{"compound": "rocksalt SrO", "system": "As_O, substituted fraction x = 1/16", "method": "DFT (PBEsol)", "largest atomic spin magnetic moment [Bohr magnetons]": 0.311}
{"compound": "Sr2CuCrO3S", "space_group": "P4/nmm", "method": "DFT-LDA", "largest atomic spin magnetic moment [Bohr magnetons]": 2.191}
{"compound": "lacunar spinel V4GaSe8", "space_group": "F-43m", "method": "HSE06 hybrid DFT", "largest atomic spin magnetic moment [Bohr magnetons]": 1.511}
{"compound": "Sr2UCu2S5(010)", "space_group": "C2/m", "system": "t_film = 7.8 Å", "method": "HSEsol", "largest atomic spin magnetic moment [Bohr magnetons]": 2.375}